1. S2 Sb2 Se1 (R-3m): r2SCAN+rVV10 ρ_calc 5.07 g cm⁻³, energy above the convex hull of competing phases 76 meV atom⁻¹, cohesive energy 3.12 eV per atom
2. wolframite-type magnesium tungstate (P2/c): r2SCAN+U ρ_calc 6.89 g cm⁻³, energy above the convex hull of competing phases -100 meV atom⁻¹; vs experimental value: density = 6.89 g/cm³
3. Mo4 Ta1 Ti1 (P4/mmm): revTPSS ρ_calc 10.75 g cm⁻³, Fermi-level density of states 0.58 per eV per atom
4. Li5Ag3Be4F16·4H2O (P1): r2SCAN meta-GGA ρ_calc 2.94 g cm⁻³, energy above the convex hull of competing phases 22 meV atom⁻¹, cohesive energy 4.21 eV per atom